Computed values

Crystal & Case & Functional & Remark & Energy of formation of a Cu vacancy [eV] & Copper self-interstitial formation energy [eV] \\
\hline
Cu self-diffusion along the coincidence interface of Cu(111) with Ti-terminated TiN(111) & 4:3 supercell match, relative rotation 30°, with the strain (-2.4% and -2.4%) applied to TiN & DFT-r2SCAN & this method missed its lab check; an idealized interface & 1.04 & 1.69 \\